r2SCAN predicts that Zn5CaSe2Te4 (No. 156) has a computed band gap of 1.18 eV. r2SCAN predicts that ReV (No. 74) has a computed band gap of 0.00 eV. HSE06@PBE predicts that rutile magnesium fluoride (-3% equibiaxial strain in (001)) has a computed band gap of 9.65 eV. Experiment gives unstrained MgF2 (P42/mnm) an optical gap of 11.8 eV (single crystal). PBEsol gives GaLuO3 (No. 74) a computed band gap of 3.49 eV.